Computed values

[r²SCAN+rVV10//rev-vdW-DF2] step from cyclo[C(C)CHCHC(CC)CHCH]* and O* (initial state) to cyclo[C(C)CCHC(CC)CHCH]* and OH* (final state) on the Ru(0001) facet (remark: the same calculation in rev-vdW-DF2 missed its lab check; the barrier may be too low, as DFT didn't follow the whole path): transition-state energy relative to the separately adsorbed reactants = 2.07 eV
[RPBE//rev-vdW-DF2] reaction Mo(OH)Cl4* + H* → MoCl4* + H2O* on the Mo(321) surface (remark: only an estimate, as no saddle converged; the top lies below the separated reactants or products): transition-state energy relative to the separately adsorbed reactants = 0.45 eV